Q: What does DFT (r2SCAN) give for an O atom (bonded to 1 In, 1 Ga and 2 Zn; 3.18 Å from the defect) at an O vacancy (charge +2; the missing O was bonded to 2 In and 2 Ga; nearest metals Ga at 2.2 Å, In at 2.3 Å, Ga at 2.3 Å, In at 2.7 Å and Zn at 3.0 Å) in InGaZnO4 (amorphous) (remark: not checked against measurements; a learned potential made the glass; includes a lasting rearrangement of the glass; without the cell's charged background, about 0.2 eV higher per unit of positive charge; with the core hole its sign may differ)?
A: The O 1s binding energy shift without final-state effects, relative to the O average in the defect-free film is 0.46 eV and the ΔEB(O 1s, initial state) with respect to the same site in the defect-free cell is 0.26 eV.